Computed values

Calculations on interstitial H in scheelite-type scandium vanadate with r2SCAN with HSE06 band edges yield a number of unpaired electrons per defect of charge +1 of 0.00 and a number of unpaired electrons per defect of charge 0 of 1.
Calculations on a (101)-oriented surface of NdCr4Al8 (I4/mmm) (terminated by Al over Al and Cr2Al2) with r²SCAN yield a work function of 4.40 eV.
With r2SCAN+rVV10, we obtain for a (010)-oriented surface of Ag2GeTe3 (Cc) (terminated by Te over GeTe, from the bulk band edges) an electron affinity χ of 4.87 eV.
With r2SCAN on a learned potential's paths, we obtain for O migration by the vacancy mechanism in Bi2O2Te (I4/mmm) (charge: -2, path: the easiest) an E_m of 0.26 eV.
Calculations on a (11-21)-oriented surface of strontium zinc niobate (P-3m1) (terminated by O (out of NbO2) over SrO, NbO (out of NbO2) and SrO and, on the other side, terminated by O (out of NbO2) over NbO (out of NbO2) and SrO) with r²SCAN yield an averaged surface energy E_surf of 1.01 J/m^2 and a mean surface stress (f_xx + f_yy)/2 (tension positive) of 1.1 N/m.
Calculations on Cl vacancy in SrHg2O2Cl2 (P21/c) (site 4e at 0.46 0.6 0.11, in equilibrium with the phases into which the crystal would decompose) with r2SCAN with HSE06 band edges yield a defect formation energy E^f for a mid-gap Fermi level of 0.03 eV.
Calculations on a (100)-oriented surface of USbTe (P4/nmm) (terminated by half a plane of USbTe over USbTe) with r2SCAN+rVV10 yield an outward displacement of the outermost Sb atoms relative to the slab centre of 0.06 Å, an outward displacement of the outermost U atoms relative to the slab centre of -0.27 Å and an outward displacement of the outermost Te atoms relative to the slab centre of 0.04 Å.
Calculations on a (10-11)-oriented surface of YAgTeS (R-3m) (terminated by Te over Ag, from the bulk band edges) with HSE06 yield an ionization energy of 5.77 eV.
Calculations on Rb2Ag4S3 (C2/m) with r2SCAN with HSE06 band edges (remark: only lower bounds) yield an E_C − E_F at the n-type dopability limit of 0.29 eV.
Calculations on O vacancy in Li3BO3 (P21/c) (site 4e at 0.47 0.14 0.4) with DD-RSH-CAM yield a transition level ε(2+/+) measured from the VBM of 4.87 eV, a transition level ε(2+/+) measured down from the CBM of 5.14 eV, a transition level ε(+/0) measured from the VBM of 5.39 eV, a transition level ε(+/0) measured down from the CBM of 4.62 eV, a transition level ε(0/−) measured from the VBM of 8.72 eV and a transition level ε(0/−) measured down from the CBM of 1.29 eV.
Calculations on an In vacancy in AgZnInSe3 (Cm) (at the chemical potential limit most favorable to the defect) with r2SCAN+rVV10 with HSE06 band edges (remark: further charges may be stable) yield a defect formation energy E^f for a mid-gap Fermi level of 1.84 eV.
With r2SCAN with HSE06 band edges, we obtain for antisite Cd on the Ag sublattice in wurtz-stannite Ag2CdSiS4 a transition level ε(+/0) measured from the VBM of 2.16 eV and a transition level ε(+/0) measured down from the CBM of 0.04 eV.
Calculations on the random-alloy phase of Ni0.5Mg0.5O (Fm-3m) with r2SCAN+U yield an average Ni–O nearest-neighbor distance of 2.10 Å and an average Mg–O nearest-neighbor distance of 2.09 Å.
With r2SCAN with HSE06 band edges, we obtain for Mg on Lu's site in Lu2Si2O7 (C2/m) (in the growth that favours it most) (remark: further charges may be stable) a formation energy at the VBM for charge state +1 of 2.14 eV, a formation energy at the VBM for charge state 0 of 1.69 eV and a formation energy at the VBM for charge state -1 of 3.29 eV.
Calculations on a (11-20)-oriented surface of potassium tetrabromogallate (R3c) (terminated by 2 Br over Br, from the bulk band edges) with HSE06 yield an electron affinity χ of 3.08 eV.
Calculations on a (201)-oriented surface of PtNb8S20 (C2/m) (terminated by half a plane of S over 2 S and S) with r2SCAN+rVV10 yield an outward displacement of the outermost S atoms relative to the slab centre of -0.03 Å.
With r2SCAN+rVV10, we obtain for a (001)-oriented surface of SbTeSe (C2/m) (terminated by half a plane of Sb over Te) a work function of 5.04 eV.
Calculations on the Mg-Sn pair (Mg(In)–Sn(In)) in zinc-blende indium(III) phosphide with HSE06 yield a pair binding energy for Mg(In)⁻ + Sn(In)⁺ ⇌ (Mg(In)–Sn(In))⁰ (energy released on pairing) of 0.30 eV.
Calculations on the Na-Na pair (Na(Sn)–Na(Sn)) in α-stannous oxide with r²SCAN yield an E(d = 4.94 Å) − E(nearest pair) for q = -2 (lowest found) of -0.05 eV.
Calculations on the (001) surface of C8H18Cu3N12O6S2 (P-1) (ending in H over H, H, C and N, from the bulk band edges) with HSE06 yield an ionization energy of 6.14 eV.
With r2SCAN with HSE06 band edges, we obtain for antisite Sr on the Y sublattice in SrYF5 (C2/c) (at the chemical potential limit most favorable to the defect) (remark: further charges may be stable) a defect formation energy E^f for a mid-gap Fermi level of -1.00 eV.
Calculations on a Mg vacancy in Na4MgTeO6 (C2) with HSE06 (remark: further charges may be stable) yield a transition level ε(3+/2+) measured from the VBM of 0.16 eV, a transition level ε(3+/2+) measured down from the CBM of 4.45 eV, a transition level ε(2+/−) measured from the VBM of 1.19 eV, a transition level ε(2+/−) measured down from the CBM of 3.41 eV, a transition level ε(−/2−) measured from the VBM of 1.86 eV and a transition level ε(−/2−) measured down from the CBM of 2.75 eV.
With r²SCAN, we obtain for the (101) surface of BeGeP2 (I-42d) (ending in half a plane of P over Be) an averaged surface energy E_surf of 1.28 J/m^2, an empty surface state depth below E_C of 0.42 eV and a mean surface stress (f_xx + f_yy)/2 (tension positive) of 2.7 N/m.
Calculations on Sn incorporated on the Sb sublattice in Pa3Rh3Sb4 (I-43d) with HSE06 yield a transition level ε(0/−) measured from the VBM of 0.00 eV and a transition level ε(0/−) measured down from the CBM of 0.91 eV.